DFT results

Ti6PtAu in Pm-3 by r²SCAN → length of lattice vector a 5.053 Å
Zn₃PtBa(1 0 0) in I4mm, t_film = 8.8 Å by HSE06 (remark: doubtful: the cells may differ in a second way, such as a distortion that only some of them made, so their differences needn't come from the stated change) → density of states within about 0.2 eV of the Fermi energy 0.389 states/eV per atom
Pd4Au in Immm, neutral Pd-on-Au antisite, 35-atom cell by PBEsol → density of states within about 0.4 eV of the Fermi energy 1.582 states/eV per atom
CoHf₃Ge₂ in Pnma by r²SCAN → density of states within about 0.4 eV of the Fermi energy 0.571 states/eV per atom
rhombohedral neodymium oxyfluoride(112̄0), t_film = 3.9 Å by PBEsol → net magnetization 1.00 μB per atom
MgPb2SSe2 in Imm2 by HSE06 → theoretical minimum vertical band gap 1.683 eV
Al₉Pd₂Ba in P6/mmm, Ni(Pd), 1 of 4 replaced by BLYP (remark: doubtful: it includes the strain energy of another functional's geometry) → substitutional energy 0.09 eV
Zn₃HgS₄ in Pm, P(S) (site 3 of 4), 1 of 16 replaced by r²SCAN → substitutional energy 2.57 eV
AlNiFeTi in F4̄3m, neutral Va(Ti), 32-atom supercell by r²SCAN → density of states within about 0.4 eV of the Fermi energy 0.466 states/eV per atom, degree of spin polarisation around E_F 21.59 %, net magnetic moment of the simulation cell (spin only) 12.07 Bohr magnetons, maximum local spin moment 2.412 Bohr magnetons
CaB2NbO6 in R-3, neutral B vacancy, 40-atom cell, from the pure elements by r²SCAN → defect formation energy -0.77 eV
Pd2In in C2/m by r2SCAN+rVV10 → theoretical VBM–CBM gap 0.00 eV
Al₂CdZnAg₄Te₈ in C2 by r2SCAN+D4 → formation energy -0.31 eV atom⁻¹